We ran HISS on O vacancy with added S near the amorphous HfO2/amorphous In2O3 interface (0.0 Å into the amorphous HfO2 from interface 1) (remark: one site in one model; shallow levels aren't counted; the defect moves or rebonds away from this site; includes a wider rearrangement of the stack; a more oxidized form may be more stable; its depth differs with its charge) and found that its lowest-formation-energy charge state with the Fermi level at the valence band edge of amorphous In2O3 is 6 e and its defect charge state with the Fermi level at the conduction band edge of amorphous In2O3 is 0.00 e.